Calculated properties

LaGa6 (space group P4/nbm) | r2SCAN meta-GGA (remark: has imaginary modes; without LO-TO splitting) | maximum zone-center phonon frequency (no LO-TO splitting): 270 1/cm
HgZnSe2 (space group I-42d, No. 122) | r2SCAN+rVV10 and r2SCAN | average high-frequency dielectric constant ε_∞: 8.96